First-principles data

Formula, Symmetry, Method, Remark, Energy of mixing from Cs3HSe2O8 and K3HSe2O8 in the C2/m structure [meV/atom]
CsK2HSe2O8, Cm, AM05, doubtful: it includes the strain energy of another functional's geometry, 8.318